Calculated properties

[DFT (r2SCAN)] rhombohedral InFeO3 [R3m]: volumetric mass density = 6.18 g/cm^3, formation energy with respect to competing phases = 24 meV per atom, E_coh = 4.86 eV/atom
[isotropic Eliashberg theory in PBEsol] Lu2Mg2Ru [I4/mmm]: superconducting transition temperature from isotropic Eliashberg theory = 0.0 K